First-principles data

At the r2SCAN meta-GGA level, SrZnV2O7 (P21/c) shows a root-mean-square displacement of Sr along one axis at 0 K of 0.041 Å, a root-mean-square displacement of Zn along one axis at 0 K of 0.044 Å, a root-mean-square displacement of V along one axis at 0 K of 0.039 Å and a root-mean-square displacement of O along one axis at 0 K of 0.063 Å.
At the r2SCAN meta-GGA level, stannite-type Cu2HgSnS4 shows a root-mean-square displacement of Cu along one axis at 0 K of 0.055 Å, a root-mean-square displacement of Hg along one axis at 0 K of 0.044 Å, a root-mean-square displacement of Sn along one axis at 0 K of 0.039 Å and a root-mean-square displacement of S along one axis at 0 K of 0.052 Å.
According to r2SCAN meta-GGA, orthorhombic distrontium germanide (Pnma) has a root-mean-square displacement of Sr along one axis at 0 K of 0.049 Å and a root-mean-square displacement of Ge along one axis at 0 K of 0.049 Å.
At the r2SCAN meta-GGA level, LaRh(BO3)2 (R-3) shows a root-mean-square displacement of La along one axis at 0 K of 0.036 Å, a root-mean-square displacement of Rh along one axis at 0 K of 0.031 Å, a root-mean-square displacement of B along one axis at 0 K of 0.052 Å and a root-mean-square displacement of O along one axis at 0 K of 0.058 Å.